Calculations on a surface Al atom (bonded to F and 3 O, and to 2 F of the adsorbate; 3.4 Å below the adsorbate-free surface's top heavy atom) beside intact adsorbed WF6 on non-crystalline Al2O3 carrying 7.2 fluorine atoms per nm² of surface (surface concentration Γ = 0.90 nm⁻²) with PBEsol ΔSCF on r2SCAN+rVV10 geometries (remark: its lab check passed, but had no case like this; one small patch, and a learned potential made the glass; the surface is metastable, as it has a lower form; a bond of the surface opens) yield a core-level Al 2p3/2 binding-energy shift (relative to the substrate's own line) of 0.27 eV.